We ran rev-vdW-DF2 on SiF/Rh(111) (slab cell with a surface area of 1.01 nm²) (remark: at best metastable in rev-vdW-DF2; lies above a mixture of thinner and denser layers in rev-vdW-DF2) and found that its work function of the adsorbate-covered surface at 13.9 per nm² is 6.26 eV and its average net Bader charge on each adsorbate at 13.9 nm^-2 is 0.70 e. When an isolated pair of neutral Li and Lu atoms (lowest electronic state found, relative to the separate atoms) is calculated with scalar-relativistic PBE0 (remark: not checked against measurements), the interaction energy ΔE_int at 0.125 Å is 9025.9 eV, the interaction energy ΔE_int at 0.15 Å is 6461.3 eV, the interaction energy ΔE_int at 0.2 Å is 3582.9 eV, the interaction energy ΔE_int at 0.25 Å is 2162.4 eV, the interaction energy ΔE_int at 0.3 Å is 1401.1 eV and the interaction energy ΔE_int at 0.35 Å is 954.8 eV. When interstitially incorporated Al in amorphous ZrSiO4 (charge q = +1, average of all cells) is calculated with r²SCAN (remark: not checked against measurements; a learned potential made the glass; charge or spin leaves the guest in some cells; an electronic state is unsure), the Em for migration 10 Å away from the lowest-energy site is 3.48 eV. When CH3N(CH2)CH3 adsorbed on Cu(111) is calculated with rev-vdW-DF2 (remark: this method missed its lab check), the formation energy w.r.t. CH4(g) + NH3(g) + H2(g) is 2.75 eV. When gaseous CBr3I (name: tribromoiodomethane) is calculated with binary-encounter-Bethe (BEB) theory on Hartree-Fock orbitals with an ωB97M-V threshold (remark: not checked against measurements), the peak value of the total electron ionisation cross-section Q_ion is 18.4 Å² and the E(σ_max) for electron-impact ionization is 61 eV. We ran HSEsol on an O interstitial next to an O interstitial (O_i–O_i) in quartz (SiO2) (P3_221) (ground-state configuration in each charge state) (remark: the supercell may bias an open shell's anisotropy; not checked against measurements) and found that its dE_f/dε_∥ ((001) biaxial strain, tension positive, charge state -1, EF = E_VBM) is -174 meV/%, its strain sensitivity of the defect formation energy under [100] uniaxial tensile stress, signed minimum over orientations (q = -1, Fermi level at VBM) is -111 meV/% and its maximum strain derivative of the defect formation energy over orientations, uniaxial tension along [100], charge state -1, Fermi level at the VBM is -58 meV/%. We ran HSE06-D3(BJ)//r²SCAN+rVV10 on the reaction SiH4(g) → SiH3* + H* (dissociative adsorption; SiH3 goes to the Ge atom and H to the Si atom) at the two atoms of one dimer (bare Si and bare Ge) on 2×1-reconstructed Si(001), otherwise H-terminated (in-plane supercell area 2.36 nm²) (remark: r2SCAN+rVV10 missed its lab check on barriers) and found that its Ea (relative to the adsorbed state) is 0.32 eV, its ΔETS with reactants at infinite separation as reference is -0.13 eV, its backward reaction barrier is 2.08 eV and its energetic span δE, max(Ej − Ei) with state j after state i is 0.32 eV. We ran PBEsol on r²SCAN+rVV10 geometries on a free-standing (101) film of 8 cation layers cut from polar orthorhombic (Pca21) ZrO2 (polar axis c, with 4 H2O taken up on each face and 1 × (H⁺ taken off on the positive face and H⁺ added on the negative face) per 37 Å² cell) (remark: not checked against measurements; some molecules are loosely bound and turn easily; sensitive to the arrangement of H) and found that its ΔE_vac (P+ surface minus P− surface) is 1.23 eV. We ran rev-vdW-DF2 on CH2NH* → CH2N* + H* on Hf/N-terminated HfN(100) (remark: the program warned about an electronic state) and found that its N-H bond length in the transition state (breaking bond) is 1.55 Å, its imaginary frequency of the transition state (magnitude, rigid slab) is 839 cm-1, its transition-state net Bader charge of the adsorbate is -1.11 e and its ZPE correction to the forward barrier is -0.17 eV. When the gas-phase reaction HfCl4 + Si(O)(OSiH3)2 → Hf(OSiCl(OSiH3)2)Cl3 (second reactant: a molecular model of a silanone, which is an Si=O; surface modeled: silica) is calculated with ωB97X-D3(BJ), the reaction entropy change ΔS at 298 K and a pressure of 1 bar is -172.2 J/(mol K) and the ΣZPE(products) − ΣZPE(reactants) is 6.7 kJ/mol. When one H2 molecule in amorphous Al2SiO5 (at one cell's bottleneck, in a ring of 3 Al, 3 Si and 6 O atoms, centred 1.74 Å from the nearest atom of the undisturbed glass, closest contact H to O 2.06 Å) is calculated with PBE0-D3(BJ) on r²SCAN+rVV10 geometries (remark: not checked against measurements; a learned potential made the glass), the activation energy of permeability (peak of the lowest-barrier path across the glass, gas-phase reference) is 0.81 eV and the Ea for diffusion (highest transition state on the easiest route through the glass vs. the most stable site) is 0.90 eV. When Zn/Si co-substituted wurtzite AlN with cation-site fractions of 16.7% Zn and 16.7% Si ((0001) thin film under +1% biaxial strain, one quasirandom Al32Zn8Si8N48 supercell, monodomain state) is calculated with r²SCAN (remark: not checked against measurements), the stiffness coefficient C11 is 365 GPa, the stiffness coefficient C12 is 119 GPa, the stiffness coefficient C13 is 102 GPa, the stiffness coefficient C33 is 362 GPa and the stiffness coefficient C44 is 114 GPa. When gaseous TaF5(C2H4)⁺ (doublet, in loosely held pieces, cation of: (ethylene)pentafluorotantalum) is calculated with ωB97X-D3(BJ) (remark: DFT may falsely share the charge between the ion's pieces), the Hirshfeld partial charge on tantalum is 1.10 e, the Hirshfeld q_min(F) is -0.18 e, the Hirshfeld charge of the most positive fluorine atom is -0.16 e, the spin population (Hirshfeld) of the tantalum atom is 0.01, the minimum stockholder (Hirshfeld) spin population at an individual F atom is 0.00 and the max. Hirshfeld spin on any one F atom is 0.09. We ran r²SCAN on an O atom (bonded to 3 In and 1 Zn; 3.20 Å from the defect) at an O vacancy holding one H (charge -1; as H on metal; the missing O was bonded to 3 In; nearest metals In at 1.5 Å, In at 2.1 Å, In at 2.4 Å, Zn at 2.4 Å and In at 3.6 Å) in amorphous In-Zn oxide (In:Zn = 2:1) (remark: not checked against measurements; a learned potential made the glass; it may ionize in a larger cell; metals trap two of the electrons, and in HSE06 such forms are almost never as stable as charge +1; includes a lasting rearrangement of the glass; without the cell's charged background, about 0.2 eV higher per unit of positive charge; with the core hole its sign may differ) and found that its O 1s binding energy shift in the initial-state approximation, relative to the O mean in the pristine film is -0.01 eV and its change in the atom's initial-state O 1s binding energy on introducing the defect is 0.20 eV. We ran r²SCAN+rVV10 on the ligand transfer F* + HCl → Cl* + HF, which hands Cl to the added Al atom (originally bonded to 5 F) on α-AlF3(01-12) carrying one AlF3 adspecies (1.92 nm² slab cell) and found that its ΔZPE of activation from the adsorbed state is -0.05 eV, its ZPE correction to the transition-state energy (vs. separated reactants) is 0.00 eV, its zero-point correction to the adsorption energy before reaction is 0.05 eV and its zero-point energy correction to the reaction energy, from separated reactants to separated products is 0.04 eV. We ran rev-vdW-DF2//r²SCAN+rVV10 on an inhibitor layer of 1-octanethiol (bound by OctSH → C8H17S* + ½ H2) on bare Mo(110) (1.54 nm² cell) (remark: r2SCAN+rVV10 missed its lab check on layers' densities and losses) and found that its saturation density of molecules, until sites are exhausted or further molecules bind over 2.0 eV more weakly than the first is 5.9 molecules per nm². We ran HSE06 on r²SCAN geometries on an O atom (bonded to 3 In and 1 Zn; 3.47 Å from the defect) at interstitial H (charge -1; as H on metal; nearest metals In at 2.0 Å, In at 2.1 Å, In at 2.3 Å, Zn at 2.8 Å and Ga at 3.4 Å) in a-In–Ga–Zn–O with cation ratio In:Ga:Zn = 5:1:3 (remark: such values missed their lab check; a learned potential made the glass; usually not the lowest form at this charge) and found that its ¹⁷O quadrupolar coupling constant C_Q is 2.28 MHz. We ran HSE06 on r²SCAN geometries on an O atom (bonded to 1 In, 1 Ga and 2 Zn; 3.74 Å from the defect) at interstitial H (charge +1; as a hydroxyl; nearest metals Zn at 2.5 Å, In at 2.6 Å, Ga at 2.9 Å, Zn at 2.9 Å and Zn at 3.1 Å) in amorphous InGaZnO4 generated with a cooling rate of 3 K/ps (remark: such values missed their lab check; a learned potential made the glass; includes a lasting rearrangement of the glass) and found that its ¹⁷O quadrupolar coupling constant C_Q is -1.81 MHz. When the gas-phase dissociative electron attachment e⁻ + GaMe2Ph → GaMePh + CH3⁻ is calculated with r²SCAN-D4//ωB97X-D3(BJ) (remark: not checked against measurements), the 0 K thermochemical limit for the reaction is 3.16 eV. When the aqueous cleavage of the Ge-Si bond of GeH2-Si on an edge of a ten-atom cage cut from silicon and capped with H, as on a (100) face, with Si elsewhere (a cluster model of SiGe) by HF (direct mechanism with no adduct intermediate, 3 additional explicit waters, etchant concentration 1 mol/L) is calculated with r²SCAN-D4/SMD//B3LYP-D4 (remark: this method missed its lab check; the change with temperature is unreliable; ωB97M-V's barriers for Ge and SiGe are far above those from measured etch rates), the base-10 logarithm of the per-bond Eyring rate in s⁻¹ at 80 °C and an etchant concentration of 1 mol L⁻¹ is -13.4. When a shorted capacitor of wurtzite Al0.67Sc0.33N (0001) between Ti-ended TiN(111) electrodes (16 cation planes thick, ordered alloy with zigzag chains of the rarer cation, rock-salt TiN strained to fit the film, abrupt single-domain model, planes counted from the interface that the polarization points away from) is calculated with r²SCAN+rVV10 (remark: not checked against measurements; the electrode is strained by up to 5.6%), the DOS at the Fermi level in cation layer 7 is 4e-07 per eV per cation, the DOS at the Fermi level in cation layer 8 is 7.7e-08 per eV per cation, the DOS at the Fermi level in cation layer 9 is 1.4e-07 per eV per cation, the DOS at the Fermi level in cation layer 10 is 6.9e-07 per eV per cation, the DOS at the Fermi level in cation layer 11 is 5e-06 per eV per cation and the DOS at the Fermi level in cation layer 12 is 2.7e-05 per eV per cation. We ran rev-vdW-DF2 on the band of the rock of CH3 bonded to C (2 modes per cell) at the reacting site before the step Et* + H* → C2H6 (earlier: C2H6 dissociates at a bond to H) on bare Ru(0001) (1.0 nm² cell) (remark: such values missed their lab check in r2SCAN+rVV10) and found that its intensity-weighted centroid of the harmonic frequencies is 976 cm-1. When N on O's site next to interstitial H in monoclinic HfO2 (P21/c) (on the O site with 3 Hf neighbours at a mean 2.08 Å, net spin 1 μB at charge +3 and 0 μB at charge +2, in a metastable form at charge +3) is calculated with r²SCAN (remark: it has rearranged away from the named sites; one charge is never the lowest (negative U); the pair isn't bound at some charges; one charge would lose its carrier to a band; such energies were too low in their lab check), the vertical optical emission energy, conduction band to defect, charge +3 before capture is 3.45 eV. We ran RPBE + dilute-defect thermodynamics on Al on Hf's site in Al3Hf (I4/mmm) (D022 structure) (remark: not checked against measurements) and found that its low-T effective defect formation energy, E_f^eff, for the on-stoichiometry crystal is 1.90 eV. When the gas-phase dissociation In(NCO) → In + NCO is calculated with B2GP-PLYP-D3(BJ)//ωB97X-D3(BJ) (remark: not checked against measurements), the bond cleavage energy at 0 K is 4.33 eV. We ran GGA-PBEsol on the C interstitial at the Σ3 [1-10](111) symmetrical tilt boundary of bcc W (one carbon atom for every 0.17 nm² of grain boundary, elongated normal to it at 0 K with transverse dimensions constrained, 30-site bicrystal of least width 4.5 Å, boundaries separated by 14 Å, strain based on the clean bicrystal's length, positive values tensile) and found that its normal stress σn (ε = 0%) is -3.2 GPa, its normal stress σn (ε = 3%) is 11.3 GPa, its normal stress σn (ε = 6%) is 22.5 GPa, its normal stress σn (ε = 9%) is 30.8 GPa, its normal stress σn (ε = 12%) is 36.6 GPa and its normal stress σn (ε = 15%) is 40.8 GPa. When the gas-phase reaction ZnMe2 → ZnMe + Me is calculated with a collision-limit estimate on ωB97M(2)//PBE0-D3(BJ) (remark: not checked against measurements), the upper limit of log10 k∞ (k∞ in s⁻¹) at 200 °C is -17.1, the upper limit of log10 k∞ (k∞ in s⁻¹) at 300 °C is -11.0 and the upper limit of log10 k∞ (k∞ in s⁻¹) at 400 °C is -6.8. When the reaction Si-N + NH3 → Si-NH2 + H-N of one molecule with one Si-N bond in hydrogenated amorphous SiCN with 39 atomic percent hydrogen (simulated as Si36N22C28H54) (at one 1.72 Å bond picked as typical, with the attacked Si bonded to 2 N and 2 C, and the leaving N to 3 Si at angles of 113° and 121° to the bond, at the transition state) is calculated with r²SCAN+rVV10 (remark: the glass is a bond-switching model; the attacked bond doesn't fully break; a higher saddle may lie on the way), the net charge on the attacked Si by Bader partitioning is 2.94 e, the partial charge (Bader) on the leaving N is -2.15 e, the Bader charge of the molecule-derived N is -1.44 e and the atoms-in-molecules (AIM) net charge of the transferred hydrogen is 0.49 e. When an O atom (bonded to 1 Ga and 3 Zn; 3.46 Å from the defect) at interstitial H (charge -1; as H on metal; nearest metals Zn at 1.6 Å, Zn at 1.9 Å, Zn at 2.8 Å, Zn at 3.0 Å and In at 3.1 Å) in amorphous In-Ga-Zn oxide (In:Ga:Zn = 2:1:3) is calculated with r²SCAN (remark: not checked against measurements; a learned potential made the glass; the structure isn't a minimum in HSE06; usually not the lowest form at this charge; without the cell's charged background, about 0.2 eV higher per unit of positive charge; with the core hole its sign may differ), the O 1s binding energy shift in the initial-state approximation, relative to the O mean in the pristine film is 0.41 eV and the change in the atom's initial-state O 1s binding energy on introducing the defect is 0.24 eV. When the gas-phase dissociation InCl2(OCH2CF3)⁻ → InCl(OCH2CF3) + Cl⁻ is calculated with ωB97M-V//ωB97X-D3(BJ) (remark: not checked against measurements), the D(0 K) is 2.56 eV. When gaseous IrMeF3⁺ (singlet, cation of: trifluoro(methyl)iridium) is calculated with ωB97X-D3(BJ), the zero-point energy is 1.202 eV, the lowest harmonic vibrational frequency is 114 cm-1 and the largest harmonic wavenumber is 3204 cm-1. We ran rev-vdW-DF2 on the surface step Si3H8* + F* ⟶ SiH3SiH2SiH2* + HF* on Mo3Si(110) terminated by Si (remark: not checked against measurements; an adsorbate has partly split) and found that its reaction energy relative to isolated adsorbed species, without coadsorbate interactions is 0.98 eV.